free-standing wurtzite (P6_3mc) AlN(10$\bar{1}$0) slab with 6 cation layers, 3×2 cell, bare, 1 In_Al per 92 Å² cell, dopants in the outermost cation layer / PBEsol on r2SCAN+rVV10 geometries (remark: the same calculation in r2SCAN+rVV10 missed its lab check) / segregation energy from the film's middle (negative if favorable) -0.693 eV per In
unsupported (100) nanosheet comprising 6 cationic layers of orthorhombic Pca21-HfO$_2$, polar axis along c, 1×2 supercell, clean surfaces, 2 In substituting for Hf in the second cation layer, 1 O vacancy, both per 51 Å² supercell / LDA on r2SCAN+rVV10 geometries (remark: the same calculation in r2SCAN+rVV10 missed its lab check; the doped film is only metastable with the dopants in the middle; includes a rearrangement of a face with the dopants in the middle) / segregation energy from the film's middle (negative if favorable) -0.177 eV per In